Calculated properties

r2SCAN+rVV10 with HSE06 band edges run on tetragonal MgF2(100) on a cubic AlAs(100) substrate finished: Ev(film) - Ev(substrate) = -6.42 eV, Ec(film) - Ec(substrate) = 1.23 eV
r2SCAN run on In2AsP(001) contacted by Zr5Si3 finished: interfacial energy γ = -0.197 J/m^2
r2SCAN+rVV10 run on Pmmn Cu3Ge(001) on Pnma NiSi(011) finished: work of separation = 2.31 J/m^2, shortest nearest-neighbour distance across the interface = 2.20 Å, work function of the film minus that of the substrate = -0.0521 eV
r2SCAN+rVV10 run on orthorhombic GeAsSe(001) covered by cubic MgS(100) finished: work of separation = 0.422 J/m^2, shortest nearest-neighbour distance across the interface = 2.95 Å, interface dipole Δ = 0.225 eV
r2SCAN+rVV10 run on orthorhombic SrSnO3(010) covered by orthorhombic FeAl3Si2(001) (remark: this method failed a lab check: work of separation) finished: work of separation = 3.25 J/m^2
r2SCAN run on BAs(110) contacted by HfC finished: interfacial energy γ = 0.741 J/m^2
r2SCAN+rVV10 run on SiO2(001) (P41212) covered by rhombohedral AlF3(01-12) finished: shortest nearest-neighbour distance across the interface = 1.67 Å
r2SCAN+rVV10 with HSE06 band edges run on Pnna BiTaO4(010) on R-3m Al4C3(0001) finished: Ev(film) - Ev(substrate) = -2.08 eV, Ec(film) - Ec(substrate) = -0.00614 eV
HSE06 + SOC run on InGaAs (In fraction 0.3125)/Al0.5625Ga0.4375As0.5625Sb0.4375 on a (001) In0.375Al0.625As substrate finished: Ec(second layer) - Ec(first layer) = 0.911 eV, Ev(first layer) - Ev(second layer) = -0.117 eV, theoretical band gap of the first layer = 0.719 eV, theoretical band gap of the second layer = 1.51 eV
r2SCAN+rVV10 with HSE06 band edges run on orthorhombic CuSe2(010)/SnSe(100) (Pnma) stack (remark: this method failed a lab check: a barrier's change between two metals on one substrate) finished: n-SBH = 0.898 eV, p-SBH = 0.0849 eV
r2SCAN+rVV10 run on monolayer InSe on Mo(100) (remark: the sheet didn't stay whole) finished: unrelaxed work of separation W_sep = 4.78 J/m^2, vertical distance between the monolayer and the surface = 1.76 Å, WF of the contact = 3.92 eV, E_vac(with sheet) − E_vac(without sheet) = 1.29 eV
derived from HSE06 and from an estimate of the branch point (r2SCAN) run on monoclinic Cd3GeO5 (space group P21) finished: shifted CNL position E_CNL − EC = 0.71 eV
r2SCAN run on Ta5Si3 on Ge(001) finished: interfacial energy γ = 1.40 J/m^2
r2SCAN+rVV10 run on CuAu-I-type MnPt(110) covered by orthorhombic TiSi(001) finished: work of separation = 3.12 J/m^2, shortest nearest-neighbour distance across the interface = 2.31 Å, work function of the film minus that of the substrate = -0.560 eV
r2SCAN+rVV10 with HSE06 band edges run on Fm-3m Au(111) on Fm-3m K2Te(111) (remark: this method failed a lab check: a barrier's change between two metals on one substrate) finished: n-SBH = 1.19 eV, p-SBH = 1.60 eV
r2SCAN+rVV10 run on I4/mcm Zr2Ni(110) on Pm-3m ThRh3(111) finished: work of separation = 4.01 J/m^2, shortest nearest-neighbour distance across the interface = 2.57 Å, work function of the film minus that of the substrate = -0.486 eV